Simulation summary

* KZr3Se4 in No. 187, (0001)-oriented surface: r²SCAN workfunction 2.09 eV
* Pd5GaP in No. 123, (111)-oriented surface: r²SCAN workfunction 4.81 eV
* CsPd2P2 in No. 139, (001)-oriented surface: r²SCAN+rVV10 workfunction 0.90 eV
* Ba5Pd4As4 in No. 71, (010)-oriented surface: r²SCAN workfunction 1.75 eV
* Ra2PdAg in No. 225, (111)-oriented surface: r²SCAN+rVV10 workfunction 2.40 eV
* Ca2NdMg4Ge4 in No. 12, (001)-oriented surface: r²SCAN workfunction 2.32 eV
* BaNiSi in No. 62, (103)-oriented surface, no spin: r²SCAN workfunction 3.06 eV
* Pd2B2O in No. 139, (112)-oriented surface: PBE workfunction 4.71 eV
* antiperovskite Lu3InN in Pm-3m, (110) surface: PBE workfunction 2.88 eV
* SrPdP in No. 14, (110)-oriented surface: r²SCAN workfunction 2.82 eV
* Pt2Si in No. 62, (100)-oriented surface: r²SCAN workfunction 5.31 eV; vs lab value: Pt2Si (I4/mmm): work function 5.6 eV
* CrIr in Pmma, (100) surface, no spin: r²SCAN workfunction 4.95 eV